Simulation summary

1. As1 Ga1 S1 Zn1 (No. 160), (11$\bar{2}$0) surface, slab thickness = 17.6 Å: HSE06 surface energy 0.54 J/m^2